Simulation summary

When the band of the Si-O stretch of OH bonded to Si (mixed with the motion of the slab's own bonds; symmetric Si-O stretch of OH bonded to Si; 4 modes per cell) at the reacting site before the step O-H* + HfCl4 → O-HfCl3* + HCl on a-SiO₂ with 4.1 surface OH sites per nm² (1.5 nm² per periodic cell) is calculated with r²SCAN+rVV10 (remark: not checked against measurements; one small patch, and a learned potential made the glass), the infrared intensity per cell for polarization perpendicular to the surface is 250 km/mol.
When the band of the rock of SiH2 bonded to Cl and Si (mixed with the motion of the slab's own bonds; Si-Cl stretch of Cl bonded to Si; one mode per cell) at the reacting site after the step SiH2Cl2(g) → SiH2Cl* + Cl* (at two bonded surface atoms (bare Si and bare Si)) on H/Si(110) (H-capped everywhere but the reacting site) (1.3 nm² per periodic cell) is calculated with PBEsol (remark: not checked against measurements; the product may have lower forms), the infrared intensity per cell for polarization perpendicular to the surface is 0.4 km/mol.
When the band of the umbrella of SiH3 bonded to N (mixed with the antisymmetric deformation of SiH3 bonded to N; one mode per cell) at the reacting site after the step N-H* + SiH3(NiPr2) → N-SiH3* + HNiPr2 on NH₂/NH-terminated β-Si₃N₄(0001) (6.0 NH₂ nm⁻², 6.0 NH nm⁻²) (1.5 nm² per periodic cell) is calculated with r²SCAN+rVV10 (remark: not checked against measurements; the product may have lower forms), the infrared intensity per cell for polarization perpendicular to the surface is 25 km/mol.